Calculated properties

crystal & system & method & Hirshfeld charge on the Ru in the first product [e] & O-H distance (new bond in the second product) [Å] & O-H Mayer bond order (new bond in the second product) & Hirshfeld charge on the O in the second product [e] \\
\hline
abstraction (PhEt)Ru(C4H6) + O → Ru(cyclo[C(CH₂CH₂)CHCHCHCHCH])(CH₂CHCHCH₂) + OH in the gas phase & PhEt: ethylbenzene & ωB97X-D3(BJ) & 0.32 & 0.98 & 0.99 & -0.17 \\